Calculated properties

With a hydrogen-like model (on r2SCAN's band mass), we obtain for substitutional Sc on the Ti site (Sc_Ti) in Ti6Ga2O in No. 225 (remark: a hydrogen-like estimate) an acceptor ionization energy of 0.02 eV and a trap depth of the deepest defect level, relative to the nearest band edge of 0.02 eV.
With DFT (r2SCAN), we obtain for SrMgNi2 in No. 51 a mean atomic volume of 20.1 Å³ per atom.
With DFT (r2SCAN), we obtain for interstitial S in Zr3PbO in Cmcm (remark: with one O atom pushed out of its site) a relaxation volume of one S interstitial of 27.8 Å³.
Calculations on the (100) Mg16TiAl12 surface in No. 217 with DFT (r2SCAN) yield a surface energy σ of 0.76 J/m2.
Calculations on the (211) BaIn surface in No. 221 with DFT (r2SCAN) yield a surface energy σ of 0.55 J/m2.
Calculations on Ga2GeSe in No. 122 with derived from HSE06, and from the study of doping limits (r2SCAN, against HSE06's band edges) yield an energy span from the hole-doping limit to the electron-doping limit of 0.92 eV.
Calculations on ordered Zr0.25Ti0.75O2 in No. 65 with r2SCAN+U yield a formation energy per atom of -3.39 eV per atom.
Calculations on Mg2Al2O5 in Ima2 with hybrid DFT (HSE06) yield a calculated minimum direct energy gap of 5.11 eV.